DFT results

hydroxylated α-Al₂O₃(0001) surface with 15.3 nm⁻² of bridging OH, reaction O-H* + Ti(C5Me5)(OMe)3 → O-Ti(C5Me5)(OMe)2* + MeOH (first ligand exchange), 1.37 nm² supercell by RPBE//r²SCAN+rVV10 (remark: not checked against measurements) → adsorption energy before reaction (negative if bound) 0.61 eV, reaction energy (from the separated reactants to the separated products, at the best site found) 1.62 eV
Ge(100)-(2×1):H with one H on each dimer atom, etch step (*Ge)2(*GeH)GeI + I(g) → (*Ge)2GeI2 + *GeH• (I• breaking the Ge-Ge dimer bond), 1.28 nm² surface cell by rev-vdW-DF2//r²SCAN+rVV10 (remark: not checked against measurements; the radical is already chemically bound; without the halogen atom's spin-orbit coupling) → adsorption energy before reaction (negative if bound) -1.07 eV
hydroxylated α-cristobalite SiO₂(101) (single silanols, 4.9 OH/nm²), reaction Ta-O-H* + LaCp3 → Ta-O-La(C5H5)2* + CpH (next cycle's ligand exchange; following O-H* + TaCl5 → O-TaCl4* + HCl and then O-TaCl4* + H2O → O-TaCl3(OH)* + HCl and then O-TaCl3(OH)* + H2O → O-TaCl2(OH)2* + HCl and then O-TaCl2(OH)2* + H2O → O-TaCl(OH)3* + HCl and then O-TaCl(OH)3* + H2O → O-Ta(OH)4* + HCl; the grafted Ta is bonded to one O and one OH of the surface), 1.63 nm² supercell by r²SCAN+rVV10 (remark: not checked against measurements) → adsorption energy before reaction (negative if bound) -1.63 eV, reaction energy (from the separated reactants to the separated products) -0.87 eV, reaction energy (from the separated reactants to the separated products, at the best site found) -1.25 eV, reaction energy (from the separated reactants to the adsorbed products, before desorption) -1.66 eV, desorption energy of the gaseous product 0.79 eV
pristine (101) facet of anatase TiO₂, etch step F2(g) → F (on 1 O) + F (on 1 Ti) (F2 breaking its F-F bond), 1.16 nm² surface cell by HSE06-D3(BJ)//r²SCAN+rVV10 (remark: not checked against measurements) → adsorption energy before reaction (negative if bound) -0.09 eV, reaction energy (from the separated reactants to the product) -1.93 eV
otherwise H-covered Si(001)-2×1 with rebonded SB steps, reaction In(CH3)3(g) → In(CH3)2* + CH3* (dissociative adsorption) at two neighbouring rebonded atoms at a step's foot (bare Si and bare Si), 4.73 nm² cell by rev-vdW-DF2//r²SCAN+rVV10 (remark: not checked against measurements) → adsorption energy before reaction (negative if bound) -0.82 eV, reaction energy (from the separated reactants to the product) -3.22 eV
a-AlF₃, ligand transfer F* + Hacac → acac* + HF, which hands acac to a top Al atom (originally bonded to 5 F), 1.39 nm² surface cell by ωB97M-V//r²SCAN+rVV10 (remark: not checked against measurements; one site of one small amorphous model) → adsorption energy before reaction (negative if bound) -2.19 eV, reaction energy (from the separated reactants to the adsorbed products, before desorption) -1.05 eV, reaction energy (from the separated reactants to the separated products, in the surface's lowest form found) -0.57 eV
amorphous Si₃N₄ substrate covered with NH₂ at 4.3 per nm² and NH at 4.3 per nm², etch step (*N)2(*NH)SiF + HF(g) → (*N)(*NH)SiF2 + *NH (HF breaking the Si-N back bond (to *N), with a neighbouring group of the surface as the proton's relay), Si site, starting coordination 1 F (1.61 Å) + 3 N (1.70, 1.78, 1.82 Å), rupture of the 1.82 Å bond, lateral cell area 1.16 nm² by r²SCAN+rVV10 (remark: not checked against measurements; one patch of a glass that a learned potential made; one site of one small amorphous model; the surface is metastable, as it has a lower form) → adsorption energy before reaction (negative if bound) -0.73 eV, reaction energy (from the separated reactants to the product, at the best site found) -2.25 eV
hydroxylated monoclinic HfO₂(1̄11), with 2.3 terminal OH and 2.3 bridging OH per nm², reaction O-H* + SiH2(NHtBu)2 → O-SiH2(NHtBu)* + tBuNH2 (first ligand exchange), 1.31 nm² supercell by r²SCAN+rVV10 (remark: not checked against measurements; a more strongly bound state lies off this path; the gas binds more strongly elsewhere, from where a barrier would be higher) → adsorption energy before reaction (negative if bound) -1.38 eV
4H-SiC(0001) that is otherwise covered with H, reaction H(g) + Cl* → HCl(g) (abstraction by a radical) at a surface Si atom, H on an adjacent Si, 0.98 nm² surface cell by rev-vdW-DF2//r²SCAN+rVV10 (remark: not checked against measurements) → adsorption energy before reaction (negative if bound) -0.03 eV, reaction energy (from the separated reactants to the separated products) 0.10 eV, reaction energy (from the separated reactants to the adsorbed products, before desorption) -0.04 eV, desorption energy of the gaseous product 0.14 eV
ML MoS₂ with 1/16 of its upper-layer S sites vacant, etch step COF2(g) → COF (near the surface, with no covalent bond to it) + F (on 3 Mo) (COF2 breaking its C-F bond), 1.40 nm² surface cell by r²SCAN+rVV10 (remark: not checked against measurements) → adsorption energy before reaction (negative if bound) -0.27 eV, reaction energy (from the separated reactants to the product) 0.76 eV
H/AlN(0001), with the reaction site excluded from the H coverage, reaction InCH3(g) + NH2* → NH(InH(CH3))* (insertion in a surface bond) at a surface Al atom, three out of four top-layer atoms carry H, as does an Al next to the site, 1.00 nm² simulation cell by RPBE//r²SCAN+rVV10 (remark: not checked against measurements; the surface rearranged as it relaxed) → adsorption energy before reaction (negative if bound) -1.68 eV, reaction energy (from the separated reactants to the product) -0.54 eV
hydroxylated (0001) surface of wurtzite-type ZnO, bearing 5.6 bridging OH groups per square nanometre, reaction O-H* + In(NMe2)3 → O-In(NMe2)2* + HNMe2 (first ligand exchange), 1.08 nm² surface cell by HSE06-D3(BJ)//r²SCAN+rVV10 (remark: not checked against measurements; a more strongly bound state lies off this path; the polar slab has an unscreened field) → adsorption energy before reaction (negative if bound) -3.15 eV
LaF₃(0001) surface, ligand transfer F* + TiCl4 → Cl* + TiFCl3, which hands Cl to a top La atom (originally bonded to 9 F; already with 2 Cl in place of as many F), 1.33 nm² surface cell by RPBE//r²SCAN+rVV10 (remark: not checked against measurements) → adsorption energy before reaction (negative if bound) 0.29 eV
fluorinated monoclinic ZrO2(-111), with 18.0 F per nm², ligand transfer F* + SiCl(CH3)3 → Cl* + SiF(CH3)3, which hands Cl to a top Zr atom (originally bonded to 5 F and 3 O), 1.33 nm² cell by rev-vdW-DF2//r²SCAN+rVV10 (remark: not checked against measurements; the starting site has a lower form; the surface is metastable, as it has a lower form) → adsorption energy before reaction (negative if bound) -0.48 eV, reaction energy (from the separated reactants to the adsorbed products, before desorption) -0.37 eV, reaction energy (from the separated reactants to the separated products, in the surface's lowest form found) 0.04 eV
clean Cu(100), reaction Ti(NMe2)4 → Ti(NMe2)3* + NMe2* (dissociative adsorption), 1.01 nm² surface cell by r²SCAN+rVV10 (remark: not checked against measurements) → adsorption energy before reaction (negative if bound) -1.84 eV, reaction energy (from the separated reactants to the product) -1.37 eV, reaction energy (from the separated reactants to the product, at the best site found) -1.95 eV
InP (110) surface, no adsorbates, etch step CHF3(g) → CHF2 (on 1 P) + F (on 1 In) (CHF3 breaking its C-F bond), 1.47 nm² surface cell by RPBE//r²SCAN+rVV10 (remark: not checked against measurements) → adsorption energy before reaction (negative if bound) 0.07 eV, reaction energy (from the separated reactants to the product) -0.25 eV
(010)-oriented β-Ga₂O₃ with a hydroxylated surface, 5.8 terminal and 5.8 bridge-bonded OH per nm², reaction O-H* + Ga(iPr)3 → O-Ga(iPr)2* + C3H8 (first ligand exchange), 1.37 nm² surface cell by r²SCAN+rVV10 (remark: not checked against measurements) → adsorption energy before reaction (negative if bound) -1.45 eV, reaction energy (from the separated reactants to the separated products) -2.14 eV, reaction energy (from the separated reactants to the separated products, at the best site found) -2.37 eV, reaction energy (from the separated reactants to the adsorbed products, before desorption) -2.42 eV, desorption energy of the gaseous product 0.28 eV